According to r2SCAN, an O atom (bonded to 1 In, 1 Ga and 1 Zn; 2.75 Å from the defect) at interstitial H (charge -1; as H on metal; nearest metals Zn at 1.6 Å, In at 2.1 Å, Zn at 2.8 Å, In at 3.0 Å and Ga at 3.3 Å) in a-InGaZnO4 (remark: not checked against measurements; a learned potential made the glass; usually not the lowest form at this charge; without the cell's charged background, about 0.2 eV higher per unit of positive charge; with the core hole its sign may differ) has an initial-state contribution to the O 1s binding energy shift from the average over O atoms in the defect-free film of -0.48 eV and an initial-state O 1s core-level binding energy shift relative to the same atom in the defect-free structure of 0.06 eV.